Calculated properties

Si-terminated fluorite CoSi2(111)/S/Si-terminated fluorite CoSi2(111) junction with 8.2 S atoms/nm², listed from the bottom up, close-packed rows parallel, the two leads aligned by RPBE (remark: the same calculation in r2SCAN missed its lab check; an idealized interface) → work of separation along the weakest cleavage plane 0.42 J/m^2
Σ = 17 symmetrical [001] tilt boundary on the (410) plane in f.c.c. rhodium by PBEsol (remark: not checked against measurements) → work of separation into two free surfaces 4.20 J/m^2